First-principles data

DFT-HSE06 predicts that InCuAg₄ (P3m1) (remark: doubtful: it includes the strain energy of another functional's geometry) has a formation energy from the elements of 0.06 eV per atom.
DFT-r2SCAN predicts that Ga₃Al₃S₆Te₂Se (Cm) has a formation energy from the elements of -0.85 eV per atom.
DFT-PBEsol gives RuTa₈ (I4/mmm) a formation energy from the elements of -0.13 eV per atom.
SG4 gives Cu2Ag4Au2Al (Cm) (remark: doubtful: it includes the strain energy of another functional's geometry) a formation energy from the elements of -0.06 eV per atom.
DFT-r2SCAN gives Bi₂NiCs₂ (Cmcm) a formation energy from the elements of -0.33 eV per atom.
MACE-MPA-0 (machine-learned potential) predicts that CuLaMgP₂ (P3m1) has a formation energy from the elements of -0.92 eV per atom.
DFT-r2SCAN gives CaYPt2 (Amm2) a formation energy from the elements of -1.16 eV per atom.
DFT-HSE06 gives MoWNi8 (P2/m) (remark: doubtful: the cell isn't fully relaxed) a formation energy from the elements of 0.10 eV per atom.
PET-OMat-S (machine-learned potential) gives Al₃RhRu₂ (P-3m1) a formation energy from the elements of -0.81 eV per atom.
DFT-r2SCAN predicts that MoPt3 (P63/mmc) has a formation energy from the elements of -0.25 eV per atom.
DFT (LDA) predicts that Au₂MnMg (P4/mmm) (remark: doubtful: it includes the strain energy of another functional's geometry) has a formation energy from the elements of -0.18 eV per atom.
SevenNet-0 (machine-learned potential) predicts that In₂Fe₃Si₃ (P-1) has a formation energy from the elements of -0.20 eV per atom.